Calculated properties

crystal  system  theory  remark  isotropic ⁷⁵As hyperfine coupling a [MHz]  axial ⁷⁵As hyperfine coupling b (A∥ = a + 2b) [MHz]
zinc-blende GaAs  As interstitial, charge 0, spin 1/2, about Cs symmetry, nucleus: As with 4 Ga at 2.42 to 2.46 Å, 4.03 Å from the atom with the most spin, mean of 2 alike  r2SCAN on HSE06 geometries  the isotropic part lacks core polarization; in a test radical the isotropic part was over 25% off the all-electron value  34.6  3.93